Simulation summary

B2 MoTa
functional: SCAN
remark: doubtful: it includes the strain energy of another functional's geometry
mixing energy relative to Mo and Ta in the Im-3m structure: -203.7 meV per atom

cubic Mo5Ta3 (space group Im-3m, #229)
functional: EAM (force field)
mixing energy relative to Mo and Ta in the Im-3m structure: -85.55 meV per atom
Poisson's ratio (Hill): 0.318
polycrystalline P-wave velocity: 5.317 km/s
speed of sound (shear waves, polycrystal): 2.745 km/s
θD from elastic constants: 360.2 K